{"formula": "Rh(C2H4)2(acac) adsorbed on Rh(211) precovered with 1.7 acac per nm²", "case": "1.78 nm² cell, acac: acetylacetonate", "xc": "rev-vdW-DF2", "shortest Rh-Rh bond length at the adsorbate/surface interface [angstrom]": 3.12, "nearest surface Rh distance from adsorbate C [angstrom]": 2.15, "nearest surface Rh distance from adsorbate O [angstrom]": 2.15, "r_max(Rh–C), adsorbate-internal bonds [angstrom]": 2.13, "longest C-C bond length in the adsorbate [angstrom]": 1.51, "r_max(Rh–O), adsorbate-internal bonds [angstrom]": 2.09}